Computed values

Q: What does DFT (PBE) give for a (010)-oriented surface of ordered Hf0.5Zr0.5O2 (space group Cmmm) (13.8 Å thick layer)?
A: The mean nearest-neighbor separation is 2.028 Å, the separation of the film's two opposite outermost atomic planes is 13.26 Å and the shortest interatomic distance d_min is 1.955 Å.

Task: estimate the MACE-MPA-0 (machine-learned potential) result for Ga2AlN2Sb (space group Cm).
Answer: θD from elastic constants 260.2 K

Task: estimate the DFT (PBE) result for PdNiAu2 (space group P4/mmm).
Answer: lowest q = 0 optical phonon frequency ν_opt (minus sign if imaginary) 76.37 1/cm

Q: What does DFT (PBEsol) give for a neutral Se-on-Li antisite in chalcopyrite LiInSe2 (supercell of 32 atoms)?
A: The mean radial shift ⟨Δr⟩ of the defect's first neighbours (negative if inward) is 0.133 Å and the maximum host-atom displacement is 0.902 Å.